Computed values

According to BLYP, neutral O in an interstitial position (O_i) in tetragonal Hf2GaBi3 [P-4m2] (pure-element reservoirs, 24-atom supercell) (remark: doubtful: it includes the strain energy of another functional's geometry) has an E_f of -2.9 eV. According to r2SCAN meta-GGA, a neutral B-site vacancy (V_B) (site 1 of 2) in orthorhombic TaNbFe2B2 [Amm2] (pure-element reservoirs, 30-atom supercell) has an E_f of 3.0 eV. According to BEEF-vdW, a neutral Ru-site vacancy (V_Ru) in monoclinic Y4RuIr [C2/c] (pure-element reservoirs, 24-atom supercell) (remark: doubtful: it includes the strain energy of another functional's geometry) has an E_f of 1.8 eV. According to SevenNet-0 (machine-learned potential), a neutral Ga vacancy (site 1 of 3) in Ga5AlN6 [C222] (24-atom cell, from the pure elements) (remark: doubtful: the cell, or its vacuum, may be too small for this result) has an E_f of 6.5 eV. According to DFT (PBEsol), a neutral Cu vacancy (6-fold site) in Cu2ZnO4 [R3m] (28-atom cell, from the pure elements) has an E_f of 4.0 eV. At the optB86b-vdW level, neutral Mg on the Zn site (Mg_Zn) in tetragonal MgZnS2 [I-42d] (pure-element reservoirs, 32-atom supercell) (remark: doubtful: it includes the strain energy of another functional's geometry) shows an E_f of -1.3 eV. According to DFT (PBEsol), a neutral Ga-on-As antisite (next to 3 B) in InGaB2As4 [P1] (32-atom cell, from the pure elements) has an E_f of 1.1 eV. At the AM05 level, a neutral Se-site vacancy (V_Se) (next to 3 In and 1 Sn) in rhombohedral SnGeIn4Se8 [R3m] (pure-element reservoirs, 28-atom supercell) (remark: doubtful: it includes the strain energy of another functional's geometry) shows an E_f of 0.7 eV.